DFT results

BiRbK2Cl6 in Fm-3m, no. 225, at 3 GPa | DFT (LDA) | mean electron effective mass 0.53 electron masses
ScLiS2 in P3m1, no. 156, -1% biaxial strain in the (0001) plane | PBE+D3(BJ) | energy relative to the unstrained cell 1.207 meV/atom | mean in-plane stress, positive in tension -0.854 GPa
Pd3Fe in Pm-3m, no. 221, on the lattice of FeCo3 | DFT-PBE | mean distance to the nearest neighbour 2.505 Å | mean distance from the Pd site to its 12 nearest neighbours 2.505 Å
ordered In0.5Ga0.5Se, two-dimensional crystal, +2.4% biaxial strain in its plane | PET-OMat-S (machine-learned potential) (remark: without LO-TO splitting) | highest zone-center phonon frequency 243 cm⁻¹